DFT results

DFT (LDA) gives Pb₂Bi₂STe₄ (R3m) (remark: doubtful: it includes the strain energy of another functional's geometry) an enthalpy of formation of -0.25 eV/atom.

RPA@r2SCAN gives CoNiCuSn₂ (P3m1) an enthalpy of formation of -0.09 eV/atom.

DFT-r2SCAN gives ordered YTe₀.₅Se₁.₅ (P-4m2) (remark: doubtful: it includes the strain energy of another functional's geometry) an enthalpy of formation of -1.67 eV/atom.

DFT-r2SCAN gives Ge₂TiNbO₆ (R3) (remark: doubtful: it includes the strain energy of another functional's geometry) an enthalpy of formation of -2.25 eV/atom.

DFT-r2SCAN gives YAuS₂ (R-3m) an enthalpy of formation of -1.52 eV/atom.

SCAN+rVV10 predicts that Ti5V (P-62m) (remark: doubtful: it includes the strain energy of another functional's geometry) has an enthalpy of formation of 0.08 eV/atom.

r2SCAN-L predicts that Cu₃Ni (I4/mmm) has an enthalpy of formation of 0.02 eV/atom.

MACE-MPA-0 (machine-learned potential) gives Ca₃Sc₂O₇ (I4/mmm) an enthalpy of formation of -2.87 eV/atom.